Zr2Te in C2/m, neutral V_Zr center (next to 5 Te and 8 Zr), 36-atom simulation cell; HSE06; average DOS within approximately ±0.4 eV of the Fermi level 0.526 states/eV per atom
Mg2Sc2Cu in I4/mmm; PBEsol (remark: doubtful: the average over energy may be far from the value at the Fermi level itself, and can even change the other way); average DOS within approximately ±0.4 eV of the Fermi level 0.928 states/eV per atom
HfIr6Si4 in P-6m2, neutral V_Si center (6-fold site), 33-atom simulation cell; r2SCAN; average DOS within approximately ±0.4 eV of the Fermi level 0.356 states/eV per atom
LaCu2Zn2 in I4/mmm, neutral V_Zn center, 25-atom simulation cell; HSE06; average DOS within approximately ±0.4 eV of the Fermi level 0.501 states/eV per atom
RuNbO4 in I4_1md; PBEsol; average DOS within approximately ±0.4 eV of the Fermi level 0.383 states/eV per atom; spin polarisation near the Fermi level -2.64 %; largest atomic spin magnetic moment 0.340 Bohr magnetons
Ca6LaTe8 in I4/mmm, neutral H interstitial, 30-atom cell; r2SCAN; average DOS within approximately ±0.4 eV of the Fermi level 0.314 states/eV per atom
LaPtSn2 in P21/m, Zr substituting for La (15-fold site), 1 in 8; r2SCAN; average DOS within approximately ±0.4 eV of the Fermi level 0.352 states/eV per atom
VNi2Si3 in P-4m2, Bi_Si center (site 1 of 3), 16.7% Bi-doped; LDA; average DOS within approximately ±0.4 eV of the Fermi level 0.754 states/eV per atom; net μ_spin per cell 0.001 Bohr magnetons; largest atomic spin magnetic moment 0.001 Bohr magnetons